crystal  symmetry  case  method  remark  result
cubic RuAl  Pm-3m, #221  Au solute, chemical potentials bounded by the elemental phases or spontaneous vacancy formation, competing compounds not considered  PBEsol on r²SCAN geometries  the same calculation in r2SCAN missed its lab check; this route is in doubt  equilibrium activation energy Q for diffusion via Ru vacancies in the Ru-rich limit, measured from its lowest-energy site 4.13 eV; activation energy for Al-vacancy-mediated diffusion at equilibrium under Ru-rich conditions, referenced to the most stable site 7.30 eV; activation energy for Ru-vacancy-mediated diffusion at equilibrium under Al-rich conditions, referenced to the most stable site 2.87 eV; equilibrium activation energy Q for diffusion via Al vacancies in the Al-rich limit, measured from its lowest-energy site 11.06 eV
cubic RuTi  Pm-3m, #221  W solute, chemical potentials bounded by the elemental phases or spontaneous vacancy formation, competing compounds not considered  optB86b-vdW on r²SCAN geometries  the same calculation in r2SCAN missed its lab check; this route is in doubt  equilibrium activation energy Q for diffusion via Ru vacancies in the Ru-rich limit, measured from its lowest-energy site 7.83 eV; activation energy for Ru-vacancy-mediated diffusion at equilibrium under Ti-rich conditions, referenced to the most stable site 5.33 eV